An ordered monolayer of the amine C18H39N (R-NH2 → RNH2*, R = octadecyl) on bare Cu(100) (3.94 molecules per nm², 1 per cell) was studied in BEEF-vdW on rev-vdW-DF2 geometries (remark: this kind of calculation missed its lab check; such changes were mostly too negative), where its work function shift ΔΦ on coating equals -2.36 eV.